Compound	Space group	System	Functional	Result
C1 N4 Ti4 V1	Immm, orthorhombic	under biaxial strain of -1.5% in the (001) plane	r2SCAN	longest center-to-vertex distance in the Ti coordination polyhedron 2.143 Å; out-of-plane strain normal to (001) 0.934 %
ordered Hf0.25Ti0.75Si	Pm, monoclinic	under biaxial strain of -1% in the (001) plane	r2SCAN	longest center-to-vertex distance in the Ti coordination polyhedron 2.833 Å; out-of-plane strain normal to (001) 0.852 %
ordered Hf0.5Ti0.5I4	P2, monoclinic	-1% strain applied along the [100] axis	PBE+D3(BJ)	longest center-to-vertex distance in the Ti coordination polyhedron 2.952 Å; mean transverse normal strain 0.231 %
Cr3 N8 Nb2 Ti3	Pm, monoclinic	under biaxial strain of +2.4% in the (010) plane	PBEsol	longest center-to-vertex distance in the Ti coordination polyhedron 2.233 Å; out-of-plane strain normal to (010) -1.611 %
Hf2ZrTiO8	Cm	-1.5% uniaxial strain along [001]	PBEsol	longest center-to-vertex distance in the Ti coordination polyhedron 2.028 Å; mean transverse normal strain 0.556 %
Si4 Ti2 V1 Zr1	Pmmm, orthorhombic	-	PBEsol	longest center-to-vertex distance in the Ti coordination polyhedron 2.941 Å
Ca2 O6 Pt1 Ti1	C2/m, monoclinic	under biaxial strain of -0.5% in the (010) plane	PBEsol	longest center-to-vertex distance in the Ti coordination polyhedron 2.014 Å; out-of-plane strain normal to (010) 0.219 %
C2 Si1 Ti1	Cm, monoclinic	external pressure of 2 GPa	PBE	longest center-to-vertex distance in the Ti coordination polyhedron 2.073 Å; volume strain ε_V -1.087 %